{"formula": "CuRu2O6 (100) surface", "sg": "No. 136", "case": "top layer 3 O, then CuRu2", "xc": "DFT-r2SCAN", "WF [eV]": 6.50}
{"formula": "SrNiSn3 (100) surface", "sg": "No. 107", "case": "top layer SrNiSn3, then SrNiSn3", "xc": "DFT-r2SCAN", "WF [eV]": 3.82}
{"formula": "MAB phase Mn2AlB2", "sg": "Cmmm", "case": "(110) surface, ending in Mn over B", "xc": "DFT-r2SCAN", "WF [eV]": 4.57}
{"formula": "HfVSi (101) surface", "sg": "No. 129", "case": "top layer half a plane of Hf, then V", "xc": "DFT-r2SCAN", "WF [eV]": 3.44}
{"formula": "Tm6Ni2Ga (101) surface", "sg": "No. 71", "case": "top layer TmNi, then 2 Tm", "xc": "DFT-r2SCAN", "WF [eV]": 3.34}
{"formula": "NbW5 (110) surface", "sg": "No. 65", "case": "top layer W, then W, W, W and W", "xc": "DFT-r2SCAN", "WF [eV]": 4.23}
{"formula": "Sc4AsTe4 (001) surface", "sg": "No. 12", "case": "top layer Te, then Sc and Te", "xc": "r2SCAN+rVV10", "WF [eV]": 4.54}
{"formula": "SmIrSb (101) surface", "sg": "No. 62", "case": "top layer Sm, then SmIr", "xc": "DFT-r2SCAN", "WF [eV]": 3.12}
{"formula": "ZrCr2 (101) surface", "sg": "No. 141", "case": "top layer 3 Cr, then Zr", "xc": "DFT-r2SCAN", "WF [eV]": 4.25}
{"formula": "La4GeAsSe2", "sg": "P2/m", "case": "(001) surface, ending in half a plane of La over GeSe, 2 La and AsSe", "xc": "r2SCAN+rVV10", "WF [eV]": 1.71}
{"formula": "Laves phase Mg2Cu3Si (10-11) surface", "case": "top layer half a plane of MgCu, then Mg", "xc": "DFT-r2SCAN", "WF [eV]": 3.74}
{"formula": "Sr2MgGa7 (001) surface", "sg": "No. 115", "case": "top layer Sr, then Ga", "xc": "DFT-r2SCAN", "WF [eV]": 2.36}
{"formula": "LaRh2Sn4 (001) surface", "sg": "No. 62", "case": "top layer Sn, then Rh (out of RhSn), half a plane of La, Sn (out of RhSn), Sn, Sn and 2 Rh", "xc": "DFT-r2SCAN", "WF [eV]": 4.02}
{"formula": "Mg3TaRh4 (011) surface", "sg": "No. 47", "case": "top layer half a plane of MgRh, then MgRh and TaRh", "xc": "DFT-r2SCAN", "WF [eV]": 3.70}
{"formula": "AgAl3(BO3)4 (10-11) surface", "sg": "No. 155", "case": "top layer O, then O and B", "xc": "DFT-r2SCAN", "WF [eV]": 7.86}
{"formula": "Ca2Au2Pb", "sg": "P4/mbm", "case": "(110) surface, ending in half a plane of Pb over Ca", "xc": "DFT-r2SCAN", "WF [eV]": 3.59}
{"formula": "NiAs-type TiS (10-11) surface", "case": "top layer Ti, then S", "xc": "DFT-r2SCAN", "WF [eV]": 3.20}
{"formula": "YGe2 (010) surface", "sg": "No. 65", "case": "top layer Ge, then Y, Ge and Ge", "xc": "DFT-r2SCAN", "WF [eV]": 4.64}
{"formula": "TiGe2", "sg": "P6222", "case": "(11-21) surface, ending in TiGe2 over TiGe2 and TiGe2", "xc": "DFT-r2SCAN", "WF [eV]": 4.20}
{"formula": "La4AsP3 (010) surface", "sg": "No. 65", "case": "top layer La2AsP, then La2P2", "xc": "r2SCAN+rVV10", "WF [eV]": 3.91}
{"formula": "UTeS", "sg": "Pnma", "case": "(001) surface, ending in Te over U", "xc": "DFT-r2SCAN", "WF [eV]": 5.85}
{"formula": "B2 MnZn", "sg": "Pm-3m", "case": "(111) surface, ending in half a plane of Zn over Mn", "xc": "DFT-r2SCAN", "WF [eV]": 4.06}
{"formula": "Pt2PdAl", "sg": "Fmmm", "case": "(111) surface, ending in Pd over PtAl", "xc": "DFT-r2SCAN", "WF [eV]": 4.99}
{"formula": "β-MoSi2 (10-11) surface", "sg": "No. 180", "case": "top layer 2 Si, then Si", "xc": "DFT-r2SCAN", "WF [eV]": 4.97, "experiment": "MoSi2 (I4/mmm): work function 4.73 eV"}
{"formula": "Sc6Se2S3 (001) surface", "sg": "No. 12", "case": "top layer half a plane of Se, then 3 Sc", "xc": "DFT-r2SCAN", "WF [eV]": 4.37}
{"formula": "BaPdAs (10-10) surface", "sg": "No. 187", "case": "top layer half a plane of Ba, then As", "xc": "r2SCAN+rVV10", "WF [eV]": 2.39}
{"formula": "Ti3GeN (001) surface", "sg": "No. 63", "case": "top layer TiGe, then Ti", "xc": "DFT-r2SCAN", "WF [eV]": 4.06}
{"formula": "LaPt4In (111) surface", "sg": "No. 216", "case": "top layer half a plane of In, then Pt", "xc": "DFT-r2SCAN", "WF [eV]": 3.93}
{"formula": "C12H24MgO2 (001) surface", "sg": "No. 2", "case": "top layer H, then H2C", "xc": "r2SCAN+rVV10", "WF [eV]": 1.90}
{"formula": "CePdTl (0001) surface", "sg": "No. 189", "case": "top layer Pd2Tl3, then Ce3Pd", "xc": "DFT-r2SCAN", "WF [eV]": 3.94}
{"formula": "Ti3Ta3Si4", "sg": "Amm2", "case": "(113) surface, ending in Ta over Ti", "xc": "DFT-r2SCAN", "WF [eV]": 4.04}
{"formula": "Rh6Sn5B2 (11-20) surface", "sg": "No. 189", "case": "top layer half a plane of Sn, then Sn2B2", "xc": "DFT-r2SCAN", "WF [eV]": 4.62}